Computed values

Within HSE06, ZnCd3STe3 (Cm, monoclinic) is found to have a direction-averaged hole mass mh (harmonic mean) of 0.268 m_e, a VRH shear modulus G of 17.73 GPa, a VRH-averaged elastic modulus E of 47.11 GPa, a highest zone-center phonon frequency of the computed cell of 269.4 1/cm, a mixing energy relative to Zn4STe3 and Cd4STe3 in the I-42m structure of 3.742 meV/atom and a Poisson's ratio (Voigt–Reuss–Hill average) of 0.328.